Simulation summary

With HSE06, we obtain for ordered Ag2Si0.5Ge0.5STe2 (space group No. 8) (SL with (m, n) = (2, 2)) an average distance d_avg from Ge to the 4 nearest atoms of 2.451 Å and an average distance d_avg from Si to the 4 nearest atoms of 2.356 Å.

Calculations on BaPtGaSnGe (space group Aem2) (1 + 1 superlattice) with r2SCAN yield an average distance d_avg from Ge to the 4 nearest atoms of 2.681 Å.

Calculations on Na4SiGeO6 (space group Cm) (1 + 1 superlattice) with HSE06 yield an average distance d_avg from Ge to the 4 nearest atoms of 1.757 Å and an average distance d_avg from Si to the 4 nearest atoms of 1.642 Å.